DFT results

Compound	Symmetry	Theory	Result
Mg$_3$Se$_2$S	Cmc2$_1$, #36	r²SCAN+rVV10	magnetic moment 0.00 μB per atom
Y2HfO4F2	P-3m1	r²SCAN+rVV10	V/N 12.2 A^3/atom